Relaxed structures from a DFT study of an adatom of Al on free-standing monolayer 1T-SnS2

They can include metastable forms and reference structures, such as a clean host or a free molecule. Learned potentials proposed many of the starting structures, and made any amorphous part.

A slab (AlS72Sn36, charge +2, net moment 1 μB), relaxed in r2SCAN+rVV10:
109
Lattice="21.931 0 0 -10.9655 18.9928 0 0 0 19" pbc="T T F"
S 19.894 1.182 7.846
S 10.971 16.64 7.848
S 2.043 1.18 7.856
S 5.508 1.056 8.099
S 9.141 1.053 8.113
S 12.786 1.055 8.104
S 16.425 1.06 8.081
S 3.669 4.241 8.096
S 7.326 4.229 8.088
S 10.965 4.222 8.096
S 14.605 4.234 8.084
S 18.265 4.245 8.093
S -1.817 7.38 8.143
S 1.816 7.377 8.139
S 5.483 7.389 8.109
S 9.139 7.385 8.095
S 12.795 7.388 8.1
S 16.449 7.395 8.119
S -0.003 10.549 8.143
S 7.307 10.546 8.101
S 10.969 10.533 8.084
S 14.628 10.55 8.119
S -3.653 10.554 8.141
S 3.651 10.55 8.123
S -5.484 13.73 8.146
S -1.832 13.717 8.145
S 1.825 13.717 8.131
S 5.485 13.729 8.119
S 9.131 13.695 8.08
S 12.809 13.697 8.094
S -3.669 16.878 8.143
S -0.004 16.88 8.127
S 3.665 16.879 8.12
S 7.35 16.905 8.134
S 0.001 4.18 8.154
S -7.344 16.905 8.157
Sn 0.002 0.003 8.352
Sn 18.196 0.011 9.549
Sn 5.526 3.191 9.546
Sn 16.406 3.191 9.536
Sn 10.966 12.613 9.536
Sn 9.107 15.752 9.548
Sn 3.737 0.01 9.569
Sn 7.346 0 9.593
Sn 10.966 0.001 9.584
Sn 14.587 0.001 9.573
Sn 1.877 3.231 9.567
Sn 9.151 3.172 9.571
Sn 12.782 3.172 9.566
Sn 20.055 3.231 9.563
Sn 7.322 6.34 9.569
Sn 10.966 6.332 9.566
Sn 14.61 6.34 9.574
Sn -3.672 6.361 9.593
Sn 0 6.371 9.629
Sn 3.673 6.361 9.588
Sn -5.482 9.497 9.599
Sn -1.827 9.509 9.613
Sn 1.828 9.509 9.604
Sn 5.483 9.497 9.58
Sn 9.137 9.484 9.564
Sn 12.795 9.484 9.573
Sn -7.293 12.633 9.595
Sn 7.294 12.633 9.571
Sn -3.645 12.657 9.616
Sn 0.001 12.662 9.61
Sn 3.646 12.657 9.591
Sn -5.448 15.808 9.633
Sn -1.817 15.822 9.608
Sn 1.818 15.822 9.593
Sn 5.449 15.808 9.603
Sn 12.825 15.753 9.565
S 3.624 2.093 11
S 7.3 2.118 11.04
S 10.968 2.113 11.044
S 14.634 2.113 11.027
S 18.306 2.089 10.988
S 5.483 5.265 11.037
S 9.138 5.277 11.035
S 12.794 5.274 11.035
S 16.449 5.259 11.037
S 7.313 8.443 11.041
S 10.963 8.444 11.034
S 9.146 11.617 11.026
S 12.778 11.616 11.038
S 7.318 14.77 11.042
S 10.961 14.809 10.989
S 5.485 17.945 11.043
Al 21.929 0 11.086
S -1.835 5.268 11.064
S 1.837 5.271 11.063
S -3.656 8.441 11.074
S 3.66 8.445 11.062
S 14.617 8.44 11.052
S 0.003 8.451 11.089
S -5.484 11.606 11.075
S -1.824 11.608 11.084
S 1.833 11.609 11.072
S 5.485 11.608 11.051
S -7.321 14.77 11.066
S -3.646 14.77 11.093
S 0.005 14.775 11.074
S 3.651 14.77 11.068
S -5.483 17.948 11.067
S -1.822 17.94 11.067
S 1.83 17.939 11.054
S 9.049 17.887 11.14
S -0.001 2.211 11.153
S -9.053 17.888 11.154

A slab (AlS72Sn36, net moment 1 μB), relaxed in r2SCAN+rVV10:
109
Lattice="21.931 0 0 -10.9655 18.9928 0 0 0 19" pbc="T T F"
S 2.069 1.192 7.821
S 19.861 1.182 7.8
S 10.957 16.608 7.801
S 5.511 1.042 8.1
S 9.143 1.054 8.12
S 12.787 1.05 8.116
S 16.417 1.058 8.09
S 0.014 4.21 8.12
S 7.33 4.233 8.103
S 10.96 4.226 8.117
S 14.609 4.237 8.098
S 3.66 4.252 8.097
S 18.255 4.258 8.09
S -1.821 7.388 8.119
S 1.822 7.381 8.121
S 5.486 7.391 8.119
S 9.139 7.379 8.119
S 12.791 7.385 8.117
S 16.446 7.389 8.115
S 7.304 10.549 8.118
S 10.973 10.535 8.104
S -3.649 10.558 8.12
S -0.002 10.56 8.122
S 3.662 10.557 8.122
S 14.621 10.55 8.118
S -5.479 13.722 8.124
S -1.824 13.712 8.124
S 1.83 13.718 8.124
S 5.485 13.717 8.121
S 9.127 13.685 8.094
S 12.813 13.679 8.097
S -7.314 16.902 8.126
S -3.664 16.88 8.126
S 0.006 16.887 8.123
S 3.657 16.883 8.12
S 7.34 16.901 8.118
Sn 10.96 18.988 8.415
Sn 18.246 0.016 9.539
Sn 16.424 3.183 9.545
Sn 20.077 3.193 9.547
Sn 9.137 15.791 9.542
Sn 3.686 0.007 9.556
Sn 7.326 -0.001 9.587
Sn 10.966 0.001 9.589
Sn 14.607 0.003 9.579
Sn 1.849 3.189 9.552
Sn 5.504 3.178 9.551
Sn 9.142 3.167 9.586
Sn 12.787 3.169 9.583
Sn -3.664 6.348 9.579
Sn 3.662 6.345 9.584
Sn 7.314 6.334 9.586
Sn 10.965 6.331 9.588
Sn 14.616 6.336 9.583
Sn -0.002 6.352 9.599
Sn -5.482 9.497 9.589
Sn -1.827 9.503 9.587
Sn 1.828 9.502 9.589
Sn 5.484 9.497 9.59
Sn 9.138 9.489 9.587
Sn 12.796 9.489 9.587
Sn -7.301 12.646 9.586
Sn 7.306 12.648 9.583
Sn 10.969 12.631 9.553
Sn -3.65 12.659 9.591
Sn 0.002 12.663 9.591
Sn 3.654 12.662 9.589
Sn -5.467 15.815 9.605
Sn -1.823 15.825 9.592
Sn 1.827 15.827 9.589
Sn 5.473 15.821 9.6
Sn 12.802 15.79 9.553
Al 0.006 0.007 10.953
S 3.628 2.094 11.003
S 7.306 2.112 11.046
S 14.634 2.115 11.039
S 18.278 2.093 10.997
S -1.838 5.282 11.041
S 1.832 5.271 11.042
S 5.481 5.272 11.045
S 16.447 5.268 11.04
S 9.148 11.615 11.044
S 12.786 11.609 11.046
S -7.312 14.76 11.048
S 7.335 14.767 11.04
S 10.952 14.78 11.003
S -5.486 17.946 11.046
S 5.492 17.962 11.037
S 10.961 2.107 11.056
S 9.137 5.275 11.053
S 12.792 5.281 11.052
S -3.65 8.437 11.055
S -0.006 8.443 11.063
S 3.659 8.437 11.057
S 7.305 8.436 11.058
S 10.97 8.435 11.055
S 14.616 8.436 11.057
S -5.483 11.611 11.058
S -1.825 11.608 11.059
S 1.829 11.614 11.058
S 5.485 11.61 11.056
S -3.655 14.765 11.068
S 0.008 14.769 11.059
S 3.65 14.768 11.064
S -1.828 17.943 11.059
S 1.832 17.939 11.055
S 0.009 2.24 11.2
S -9.022 17.884 11.2
S 9.029 17.877 11.178

A slab (AlS72Sn36, charge +1), relaxed in r2SCAN+rVV10:
109
Lattice="21.931 0 0 -10.9655 18.9928 0 0 0 19" pbc="T T F"
S 2.072 1.196 7.815
S 19.858 1.196 7.818
S 10.965 16.599 7.82
S 5.511 1.054 8.09
S 9.146 1.054 8.111
S 12.788 1.054 8.113
S 16.421 1.054 8.096
S 0 4.194 8.125
S 3.669 4.246 8.091
S 7.327 4.231 8.092
S 10.967 4.222 8.106
S 14.606 4.23 8.094
S 18.263 4.245 8.093
S -1.818 7.385 8.122
S 1.819 7.386 8.121
S 5.486 7.394 8.112
S 9.139 7.387 8.108
S 12.794 7.387 8.108
S 16.446 7.393 8.113
S 7.307 10.548 8.116
S 10.966 10.535 8.097
S 14.625 10.547 8.114
S -3.653 10.553 8.123
S 0.001 10.554 8.13
S 3.655 10.554 8.125
S -5.479 13.725 8.123
S -1.825 13.717 8.13
S 1.828 13.717 8.132
S 5.481 13.726 8.127
S 9.124 13.694 8.097
S 12.808 13.694 8.096
S -7.334 16.896 8.126
S -3.66 16.875 8.121
S 0.002 16.881 8.124
S 3.662 16.876 8.126
S 7.335 16.896 8.13
Sn 0 0 8.415
Sn 3.693 0.011 9.544
Sn 18.241 0.012 9.549
Sn 1.856 3.191 9.543
Sn 5.512 3.183 9.54
Sn 16.42 3.182 9.545
Sn 20.076 3.191 9.546
Sn 10.966 12.629 9.547
Sn 9.13 15.79 9.55
Sn 12.802 15.791 9.547
Sn 7.33 0.001 9.577
Sn 10.966 0.001 9.585
Sn 14.602 0.001 9.582
Sn 9.146 3.169 9.574
Sn 12.787 3.169 9.576
Sn -3.664 6.347 9.579
Sn 3.666 6.347 9.578
Sn 7.317 6.336 9.575
Sn 10.966 6.331 9.575
Sn 14.615 6.336 9.576
Sn 0.001 6.354 9.601
Sn -5.482 9.497 9.585
Sn -1.827 9.503 9.592
Sn 1.828 9.503 9.592
Sn 5.484 9.497 9.587
Sn 9.137 9.489 9.578
Sn 12.795 9.489 9.578
Sn -7.301 12.646 9.581
Sn 7.302 12.646 9.584
Sn -3.649 12.659 9.592
Sn 0.001 12.662 9.601
Sn 3.651 12.659 9.596
Sn -5.462 15.816 9.601
Sn -1.822 15.825 9.592
Sn 1.823 15.825 9.595
Sn 5.464 15.817 9.606
Al 0.001 0.002 10.956
S 3.636 2.099 10.989
S 7.301 2.118 11.033
S 10.966 2.112 11.047
S 14.63 2.119 11.038
S 18.297 2.1 10.993
S -1.832 5.264 11.037
S 1.834 5.264 11.036
S 5.485 5.264 11.034
S 9.138 5.275 11.04
S 12.794 5.276 11.042
S 16.447 5.265 11.037
S 7.312 8.44 11.049
S 10.966 8.442 11.043
S 14.621 8.441 11.049
S 9.15 11.611 11.04
S 12.784 11.611 11.039
S -7.322 14.775 11.039
S 7.324 14.774 11.043
S 10.967 14.797 10.995
S -5.489 17.949 11.036
S 5.491 17.95 11.042
S -3.654 8.44 11.054
S 0.001 8.444 11.066
S 3.656 8.439 11.054
S -5.483 11.607 11.055
S -1.829 11.606 11.064
S 1.829 11.605 11.065
S 5.484 11.607 11.058
S -3.652 14.771 11.066
S 0 14.775 11.065
S 3.652 14.771 11.07
S -1.828 17.939 11.053
S 1.828 17.939 11.056
S 0.001 2.245 11.182
S -9.022 17.873 11.182
S 9.025 17.873 11.185

A slab (AlS72Sn36, charge +2, net moment 1 μB), relaxed in HSE06:
109
Lattice="21.9573 0 0 -10.9787 19.0156 0 0 0 19" pbc="T T F"
S 2.038 1.18 7.861
S 19.914 1.179 7.869
S 10.975 16.661 7.855
S 5.514 1.06 8.11
S 9.158 1.055 8.138
S 12.805 1.054 8.147
S 16.443 1.058 8.127
S 3.672 4.247 8.117
S 7.338 4.237 8.112
S 10.98 4.225 8.128
S 14.621 4.234 8.118
S 18.286 4.244 8.123
S 5.49 7.402 8.142
S 9.148 7.394 8.126
S 12.808 7.392 8.123
S 16.469 7.398 8.137
S 10.977 10.543 8.106
S 7.313 10.561 8.141
S 14.643 10.559 8.128
S -5.489 13.747 8.149
S 9.135 13.712 8.113
S 12.818 13.712 8.103
S -0.001 4.18 8.179
S -1.818 7.385 8.164
S 1.82 7.388 8.167
S -3.654 10.564 8.152
S 0.003 10.563 8.169
S 3.657 10.567 8.166
S -1.827 13.734 8.163
S 1.833 13.735 8.175
S 5.489 13.748 8.171
S -7.358 16.929 8.162
S -3.668 16.899 8.154
S 0.004 16.901 8.162
S 3.672 16.898 8.174
S 7.355 16.927 8.179
Sn -0.001 0 8.32
Sn 5.533 3.194 9.545
Sn 10.979 12.628 9.539
Sn 3.74 0.009 9.562
Sn 7.354 0 9.591
Sn 10.979 0 9.605
Sn 14.604 0 9.608
Sn 18.218 0.009 9.578
Sn 1.878 3.234 9.571
Sn 9.161 3.175 9.583
Sn 12.796 3.175 9.589
Sn 16.425 3.194 9.556
Sn 20.081 3.233 9.578
Sn 7.33 6.346 9.583
Sn 10.979 6.339 9.579
Sn 14.628 6.347 9.583
Sn -3.676 6.368 9.599
Sn 0.001 6.379 9.638
Sn 3.677 6.368 9.599
Sn -5.489 9.508 9.593
Sn -1.829 9.52 9.615
Sn 1.83 9.52 9.622
Sn 5.489 9.508 9.606
Sn 9.148 9.495 9.581
Sn 12.81 9.495 9.574
Sn -7.302 12.649 9.582
Sn 7.302 12.648 9.6
Sn -3.649 12.671 9.607
Sn 0 12.677 9.624
Sn 3.649 12.671 9.626
Sn -5.453 15.826 9.62
Sn -1.819 15.841 9.613
Sn 1.82 15.841 9.625
Sn 5.454 15.826 9.644
Sn 9.117 15.773 9.566
Sn 12.841 15.774 9.555
S 3.626 2.09 10.98
S 7.304 2.117 11.026
S 10.977 2.116 11.047
S 14.651 2.12 11.038
S 18.333 2.093 10.992
S 5.488 5.265 11.029
S 9.147 5.282 11.033
S 12.81 5.284 11.035
S 16.47 5.27 11.033
S 7.323 8.45 11.044
S 10.981 8.455 11.029
S 14.636 8.454 11.037
S -5.492 11.622 11.048
S 9.165 11.631 11.027
S 12.798 11.633 11.018
S -7.328 14.789 11.037
S 10.983 14.832 10.974
S -5.492 17.966 11.042
Al 0.004 -0.001 11.061
S 0.002 2.211 11.145
S -1.836 5.277 11.057
S 1.838 5.274 11.055
S -3.663 8.454 11.057
S -0.001 8.46 11.083
S 3.662 8.45 11.065
S -1.834 11.621 11.07
S 1.829 11.62 11.08
S 5.493 11.619 11.066
S -3.655 14.786 11.07
S -0.004 14.791 11.076
S 3.652 14.786 11.09
S 7.332 14.788 11.056
S -9.061 17.908 11.132
S 9.067 17.909 11.141
S -1.832 17.96 11.058
S 1.827 17.961 11.069
S 5.493 17.968 11.063

A slab (AlS72Sn36, charge +1), relaxed in HSE06:
109
Lattice="21.9573 0 0 -10.9787 19.0156 0 0 0 19" pbc="T T F"
S 2.077 1.198 7.835
S 19.888 1.198 7.822
S 10.981 16.625 7.825
S 5.517 1.054 8.119
S 9.153 1.051 8.133
S 12.799 1.051 8.123
S 16.44 1.054 8.099
S 7.332 4.233 8.107
S 10.976 4.224 8.11
S 14.623 4.235 8.095
S 3.671 4.25 8.119
S 18.29 4.252 8.105
S 5.486 7.401 8.132
S 9.146 7.394 8.111
S 12.81 7.396 8.108
S 16.471 7.404 8.125
S 10.979 10.547 8.097
S 7.31 10.559 8.123
S 14.647 10.563 8.126
S 5.48 13.741 8.142
S 9.133 13.711 8.1
S 12.827 13.713 8.106
S 3.662 16.891 8.143
S 7.341 16.915 8.136
S 0.004 4.201 8.15
S -1.816 7.397 8.151
S 1.82 7.396 8.155
S -3.653 10.568 8.153
S 0.001 10.567 8.166
S 3.653 10.566 8.152
S -5.481 13.744 8.152
S -1.827 13.733 8.166
S 1.826 13.732 8.163
S -7.34 16.919 8.153
S -3.664 16.894 8.156
S -0.002 16.897 8.153
Sn 0.002 0.003 8.41
Sn 18.265 0.01 9.536
Sn 5.519 3.186 9.548
Sn 16.439 3.186 9.529
Sn 20.102 3.193 9.547
Sn 10.979 12.644 9.532
Sn 9.141 15.812 9.537
Sn 12.816 15.812 9.547
Sn 3.695 0.011 9.559
Sn 7.338 0.001 9.593
Sn 10.979 0.001 9.591
Sn 14.62 0.001 9.575
Sn 1.856 3.193 9.557
Sn 9.157 3.173 9.571
Sn 12.801 3.172 9.563
Sn 7.326 6.344 9.571
Sn 10.979 6.339 9.56
Sn 14.632 6.343 9.563
Sn -3.669 6.354 9.582
Sn 0.001 6.362 9.62
Sn 3.67 6.354 9.592
Sn -5.49 9.508 9.589
Sn -1.829 9.514 9.611
Sn 1.83 9.514 9.613
Sn 5.49 9.508 9.59
Sn 9.148 9.5 9.564
Sn 12.81 9.5 9.564
Sn -7.31 12.661 9.583
Sn -3.654 12.674 9.612
Sn 0 12.677 9.622
Sn 3.655 12.674 9.607
Sn 7.31 12.661 9.575
Sn -5.468 15.834 9.621
Sn -1.824 15.844 9.613
Sn 1.825 15.843 9.607
Sn 5.469 15.834 9.606
Al -10.978 19.014 10.943
S 3.638 2.101 10.986
S 7.313 2.125 11.026
S 10.982 2.12 11.028
S 14.648 2.123 11.01
S 18.317 2.099 10.968
S -1.839 5.267 11.029
S 1.837 5.269 11.036
S 5.497 5.271 11.025
S 9.152 5.284 11.017
S 12.809 5.282 11.012
S 16.462 5.267 11.013
S -3.665 8.446 11.048
S 14.632 8.448 11.025
S 7.326 8.451 11.028
S 10.979 8.451 11.013
S -5.496 11.618 11.048
S 5.497 11.621 11.044
S 9.162 11.624 11.011
S 12.793 11.623 11.014
S -7.337 14.789 11.03
S 7.335 14.791 11.019
S 10.976 14.815 10.97
S -5.496 17.971 11.038
S 1.835 17.966 11.045
S 5.499 17.973 11.018
S 3.666 8.45 11.052
S 0 8.454 11.071
S -1.832 11.619 11.069
S 1.835 11.621 11.068
S -3.657 14.788 11.071
S 0.002 14.794 11.068
S 3.66 14.79 11.063
S -1.828 17.965 11.053
S -0.003 2.246 11.174
S -9.034 17.89 11.178
S 9.031 17.892 11.163

A slab (AlS72Sn36, net moment 1 μB), relaxed in HSE06:
109
Lattice="21.9573 0 0 -10.9787 19.0156 0 0 0 19" pbc="T T F"
S 2.064 1.192 7.83
S 19.886 1.182 7.812
S 10.966 16.631 7.811
S 5.514 1.041 8.11
S 9.155 1.055 8.134
S 12.804 1.051 8.138
S 16.436 1.06 8.115
S 0.014 4.216 8.138
S 7.338 4.237 8.115
S 10.974 4.23 8.134
S 14.626 4.241 8.121
S 3.659 4.256 8.11
S 18.273 4.263 8.113
S -1.824 7.398 8.142
S 1.821 7.392 8.142
S 5.491 7.401 8.136
S 9.15 7.389 8.135
S 12.807 7.394 8.137
S 16.466 7.397 8.138
S 10.986 10.547 8.122
S -3.651 10.569 8.142
S -0.003 10.572 8.148
S 3.665 10.571 8.147
S 7.312 10.563 8.14
S 14.639 10.561 8.138
S -5.484 13.736 8.141
S -1.824 13.726 8.147
S 5.49 13.736 8.149
S 9.136 13.704 8.115
S 12.829 13.692 8.112
S -7.321 16.921 8.137
S -3.667 16.897 8.14
S 0.009 16.904 8.145
S 3.663 16.902 8.148
S 7.351 16.921 8.143
S 1.833 13.735 8.152
Sn 10.969 19.01 8.407
Sn 18.271 0.017 9.547
Sn 5.507 3.179 9.543
Sn 9.15 15.815 9.547
Sn 3.685 0.004 9.551
Sn 10.979 0 9.593
Sn 14.626 0.003 9.59
Sn 1.846 3.189 9.551
Sn 9.151 3.17 9.584
Sn 12.802 3.172 9.589
Sn 16.444 3.187 9.553
Sn 20.1 3.196 9.553
Sn 7.321 6.34 9.585
Sn 10.978 6.338 9.589
Sn 14.633 6.344 9.59
Sn -3.669 6.355 9.588
Sn -0.003 6.358 9.606
Sn 3.664 6.35 9.584
Sn -5.489 9.508 9.595
Sn -1.83 9.513 9.596
Sn 1.829 9.513 9.597
Sn 5.49 9.508 9.595
Sn 9.149 9.501 9.59
Sn 12.81 9.5 9.591
Sn 10.982 12.648 9.554
Sn -7.31 12.661 9.588
Sn -3.655 12.674 9.596
Sn 0.002 12.678 9.602
Sn 3.659 12.678 9.601
Sn 7.316 12.665 9.591
Sn -5.474 15.833 9.604
Sn -1.826 15.843 9.595
Sn 1.83 15.846 9.6
Sn 5.481 15.841 9.615
Sn 12.818 15.809 9.551
Sn -3.647 19.014 9.582
Al 0.01 0.006 10.937
S 3.627 2.094 10.982
S 7.311 2.114 11.025
S 10.97 2.111 11.042
S 14.65 2.119 11.032
S 18.298 2.096 10.989
S -1.842 5.289 11.033
S 1.835 5.274 11.028
S 5.486 5.274 11.026
S 9.145 5.279 11.036
S 12.804 5.288 11.041
S 16.465 5.274 11.032
S -3.657 8.447 11.048
S 3.664 8.444 11.046
S 7.314 8.444 11.044
S 10.982 8.444 11.042
S 14.63 8.447 11.048
S -5.491 11.625 11.047
S 5.493 11.621 11.049
S 9.16 11.628 11.033
S 12.801 11.623 11.033
S -7.318 14.776 11.032
S 7.347 14.785 11.033
S 10.964 14.8 10.989
S -5.493 17.967 11.027
S -1.833 17.966 11.044
S 1.832 17.962 11.048
S 5.499 17.986 11.033
S -0.006 8.453 11.056
S -1.829 11.621 11.052
S 1.831 11.626 11.053
S -3.661 14.784 11.055
S 0.005 14.789 11.052
S 3.654 14.787 11.061
S 0.012 2.242 11.189
S -9.032 17.906 11.188
S 9.042 17.898 11.171

A slab (AlS72Sn36, charge -1, net moment 2 μB), relaxed in r2SCAN+rVV10:
109
Lattice="21.931 0 0 -10.9655 18.9928 0 0 0 19" pbc="T T F"
S 2.063 1.19 7.798
S 19.871 1.192 7.795
S 10.968 16.617 7.795
S 5.523 1.048 8.098
S 9.14 1.048 8.121
S 12.791 1.049 8.119
S 16.408 1.05 8.094
S 0 4.212 8.121
S 7.326 4.23 8.098
S 10.966 4.227 8.112
S 14.605 4.231 8.099
S 3.67 4.26 8.096
S 18.262 4.262 8.097
S -1.825 7.388 8.136
S 1.825 7.387 8.133
S 5.478 7.392 8.118
S 9.143 7.384 8.111
S 12.789 7.385 8.114
S 16.454 7.394 8.124
S 10.967 10.534 8.097
S -3.651 10.555 8.139
S -0.001 10.562 8.144
S 3.65 10.554 8.131
S 7.304 10.553 8.116
S 14.629 10.554 8.124
S -5.48 13.719 8.137
S -1.82 13.713 8.146
S 1.817 13.712 8.141
S 5.481 13.719 8.127
S 9.113 13.685 8.092
S 12.821 13.686 8.097
S -7.317 16.889 8.123
S -3.656 16.88 8.136
S -0.001 16.878 8.134
S 3.656 16.881 8.129
S 7.319 16.889 8.116
Sn 0.001 0.004 8.409
Sn 16.428 3.178 9.55
Sn 10.966 12.639 9.549
Sn 9.133 15.796 9.546
Sn 3.686 0.011 9.556
Sn 7.324 0.002 9.591
Sn 10.966 0.001 9.596
Sn 14.608 0.001 9.587
Sn 18.248 0.012 9.55
Sn 1.851 3.186 9.551
Sn 5.503 3.179 9.55
Sn 9.143 3.168 9.583
Sn 12.789 3.168 9.583
Sn 20.079 3.187 9.552
Sn -3.662 6.343 9.592
Sn 0 6.344 9.614
Sn 3.663 6.343 9.589
Sn 7.314 6.335 9.581
Sn 10.966 6.332 9.581
Sn 14.617 6.335 9.585
Sn -5.483 9.497 9.602
Sn -1.827 9.499 9.611
Sn 1.828 9.499 9.605
Sn 5.483 9.497 9.593
Sn 9.137 9.492 9.581
Sn 12.794 9.492 9.585
Sn -7.304 12.65 9.593
Sn -3.652 12.661 9.611
Sn 0.001 12.662 9.615
Sn 3.653 12.662 9.602
Sn 7.304 12.651 9.584
Sn -5.471 15.821 9.616
Sn -1.825 15.827 9.609
Sn 1.826 15.827 9.604
Sn 5.472 15.822 9.608
Sn 12.799 15.796 9.551
Al -0.002 0 10.945
S 3.647 2.108 11.01
S 7.305 2.115 11.046
S 14.627 2.114 11.044
S 18.284 2.107 11.009
S 5.484 5.271 11.045
S 9.145 5.281 11.049
S 16.448 5.269 11.047
S 10.964 8.434 11.049
S 9.143 11.611 11.042
S 12.786 11.611 11.047
S 7.323 14.759 11.047
S 10.964 14.782 11.007
S 5.478 17.955 11.048
S 10.966 2.117 11.059
S -1.845 5.271 11.054
S 1.847 5.272 11.052
S 12.785 5.28 11.05
S -3.659 8.431 11.073
S 0.002 8.443 11.084
S 3.66 8.433 11.067
S 7.315 8.44 11.056
S 14.615 8.439 11.062
S -5.493 11.609 11.073
S -1.823 11.609 11.083
S 1.827 11.609 11.078
S 5.494 11.609 11.064
S -7.324 14.76 11.055
S -3.653 14.773 11.086
S 0.002 14.77 11.079
S 3.656 14.772 11.078
S -1.833 17.947 11.07
S 1.836 17.947 11.066
S -5.477 17.957 11.056
S 0 2.229 11.204
S -9.036 17.878 11.205
S 9.035 17.877 11.202

A slab (AlS72Sn36, charge -1), relaxed in HSE06:
109
Lattice="21.9573 0 0 -10.9787 19.0156 0 0 0 19" pbc="T T F"
S 2.057 1.193 7.839
S 19.887 1.162 7.783
S 10.952 16.643 7.784
S 5.509 1.03 8.112
S 12.802 1.045 8.122
S 9.149 1.056 8.126
S 16.432 1.065 8.096
S 0.04 4.238 8.138
S 7.337 4.24 8.12
S 10.963 4.233 8.128
S 14.631 4.246 8.109
S 3.643 4.261 8.125
S 18.26 4.279 8.102
S -1.823 7.399 8.137
S 5.487 7.399 8.145
S 9.144 7.382 8.137
S 12.803 7.393 8.129
S 16.468 7.392 8.127
S 10.989 10.547 8.117
S -3.641 10.572 8.126
S -0.004 10.576 8.14
S 3.672 10.572 8.147
S 7.304 10.563 8.139
S 14.634 10.564 8.125
S -5.482 13.734 8.124
S -1.819 13.719 8.13
S 1.836 13.733 8.139
S 5.492 13.725 8.139
S 9.136 13.698 8.104
S 12.832 13.673 8.098
S -7.294 16.931 8.123
S -3.67 16.901 8.128
S 0.015 16.907 8.128
S 3.657 16.907 8.13
S 7.356 16.923 8.123
S 1.824 7.387 8.15
Sn 10.96 19.006 8.406
Sn 18.276 0.023 9.527
Sn 16.448 3.188 9.542
Sn 10.985 12.651 9.547
Sn 9.158 15.818 9.532
Sn 12.82 15.808 9.546
Sn 3.676 -0.002 9.558
Sn 10.978 0 9.578
Sn 14.63 0.006 9.572
Sn 1.837 3.186 9.572
Sn 5.497 3.174 9.552
Sn 9.147 3.168 9.581
Sn 12.802 3.173 9.577
Sn 20.099 3.2 9.554
Sn 3.66 6.347 9.598
Sn 7.317 6.338 9.593
Sn 10.976 6.337 9.586
Sn 14.633 6.344 9.582
Sn -3.67 6.356 9.582
Sn -0.006 6.356 9.611
Sn -5.489 9.508 9.581
Sn -1.831 9.513 9.587
Sn 1.829 9.513 9.599
Sn 5.49 9.508 9.601
Sn 9.149 9.501 9.591
Sn 12.811 9.501 9.584
Sn -7.309 12.661 9.574
Sn -3.655 12.674 9.578
Sn 0.003 12.679 9.589
Sn 3.663 12.681 9.595
Sn 7.32 12.668 9.585
Sn -5.478 15.834 9.59
Sn -1.826 15.844 9.579
Sn 1.834 15.849 9.584
Sn 5.49 15.847 9.601
Sn -3.653 19.011 9.577
Al 0.014 0.011 10.933
S 3.622 2.086 10.998
S 7.32 2.106 11.027
S 10.965 2.107 11.033
S 14.651 2.116 11.017
S 18.265 2.085 10.988
S -1.852 5.315 11.039
S 1.832 5.282 11.045
S 5.487 5.281 11.038
S 9.147 5.277 11.037
S 12.802 5.293 11.034
S 16.461 5.278 11.025
S -3.656 8.447 11.039
S 7.31 8.441 11.05
S 10.988 8.438 11.04
S 14.623 8.442 11.04
S -5.491 11.63 11.033
S -1.829 11.625 11.039
S 1.831 11.638 11.048
S 5.495 11.626 11.048
S 9.161 11.633 11.029
S 12.805 11.619 11.025
S -7.299 14.758 11.026
S -3.664 14.779 11.039
S 0.012 14.789 11.037
S 3.649 14.789 11.049
S 7.36 14.781 11.024
S 10.944 14.78 10.989
S -5.487 17.96 11.026
S -1.83 17.971 11.032
S 1.834 17.964 11.032
S 5.499 18.002 11.017
S 3.669 8.445 11.055
S -0.016 8.456 11.056
S 0.026 2.233 11.217
S -9.032 17.919 11.204
S 9.044 17.901 11.161
